Calculated properties

With DFT (r2SCAN), we obtain for KAu (space group Pm-3m) a D$_{calc}$ of 6.48 g/cc, a cohesive energy per atom of 2.44 eV/atom and a density of states at the Fermi energy of 0.02 per eV per atom. With r2SCAN+U, we obtain for CrSi2O6 (space group P42/mnm) a D$_{calc}$ of 4.52 g/cc and a formation energy with respect to competing phases of 140 meV/atom.